Simulation summary

H interstitial near the amorphous HfO2/amorphous InGaZn4O7 interface, 2.7 Å into the amorphous HfO2 from interface 1, bonded to 1 O at charge +1, bonded to 1 Ga + 1 Zn at charge -1 by TASK (remark: one site in one model; shallow levels aren't counted) => stable charge across the gap of amorphous InGaZn4O7 1 e
Sn_Zn near the a-Al2O3/a-InGaZn4O7 interface, 6.8 Å into the amorphous InGaZn4O7 from interface 1 by TASK (remark: one site in one model; shallow levels aren't counted) => stable charge across the gap of amorphous InGaZn4O7 2 e